SiO2 on the polar faces of 4H-SiC, O atom (bonded to 1 C at 1.21 Å; bonded to the added C; 3.4 Å into the amorphous SiO2 from the interface at the C face (000-1) of 4H-SiC) at interstitial C (charge 0; 2.2 Å into the amorphous SiO2 from the interface at the C face (000-1) of 4H-SiC) in a stack
functional: DFT-HSE06
remark: one small model of the interface; atoms move off their sites
IAO-derived net atomic charge q(O) in the ground state: -0.36 e

reaction Ru(C2H5)Cp(CO)2* → Ru(CH3CH)Cp(CO)2* + H* on Ru(0001) precovered with 3.8 NH per nm², A = 1.59 nm²
functional: harmonic transition-state theory on RPBE//rev-vdW-DF2
remark: may be too fast, as any rise to the separated fragments isn't counted; the reactant is unbound in this method, so this means little
log10 of the forward rate constant in s⁻¹ at 200 °C: 7.7
log10 of the forward rate constant in s⁻¹ at 300 °C: 8.7
log10 of the forward rate constant in s⁻¹ at 400 °C: 9.5

anation of [Ga(H2O)6]³⁺ by NO2⁻ in aqueous medium to yield [Ga(NO2)(H2O)5]²⁺ and H2O, ligand, in any protonation state: nitrite
functional: r2SCAN-D4/SMD//B3LYP-D4 with 12 explicit outer waters
remark: the same calculation in ωB97M-V/SMD missed its lab check; the method's mean absolute error on like measurements is 1.9 log units
log K for binding at 25 °C: 2.5

an O vacancy near the interface of amorphous Al2O3 on β-Ga2O3(-201), 6.0 Å into the β-Ga2O3 from interface 1, total charge 0, reaction: the O vacancy + H2 → 2 H on its cations
functional: HISS
remark: one path at one site in one model; the H2 is bound to the site; the start is hardly a minimum; not checked against measurements
initial-state energy relative to the isolated neutral site and gas-phase H2: 2.76 eV